formula, case, theory, remark, "trap energy ET − EV for the -2/-3 transition, with EV of 4H-SiC [eV]"
Ti substituting for Si close to the interface of SiO2 with the polar 4H-SiC surfaces, "site bound to 4 C in 4H-SiC, 1.3 Å from interface 2, where its (000-1) carbon face meets SiO2", HISS, one site in one model; one charge is only metastable; includes a wider rearrangement of the stack; not converged with the cell's size; its depth differs with its charge, 4.47